First-principles data

We ran DFT (r2SCAN) on Sc4PSe2S(111) (P2/m) (Sc4PSe2S-terminated, with Sc4PSe2S beneath) and found that its work function φ is 3.05 eV.